{"formula": "gaseous WBr5⁻", "case": "anion of: tungsten pentabromide", "xc": "ωB97M-V//ωB97X-D3(BJ)", "ground-state spin multiplicity": 3}